DD-PBE0 on HSE06 geometries predicts that the F_O-Ca_Zr associate in monoclinic ZrO2 (P2_1/c, No. 14) (charge 0, spin 1/2, on the O site with 3 Zr at a mean 2.09 Å, about C1 symmetry, nucleus: F with 2 Zr at 2.11 to 2.25 Å and 1 Ca at 2.23 Å, part of the defect, 2.95 Å from the atom with the most spin) (remark: this charge is never the stable one) has an a_iso(¹⁹F) of -0.23 MHz, an anisotropic ¹⁹F hyperfine constant b (A∥ = a + 2b) of 2.95 MHz and an integrated spin magnetization in the atom's Voronoi volume of 0.000 electrons.